First-principles data

1. Mn<sub>2</sub>Al<sub>3</sub>Ga<sub>3</sub> in C222, orthorhombic: PET-OMat-S (machine-learned potential) volume per atom 14.4 Å³/atom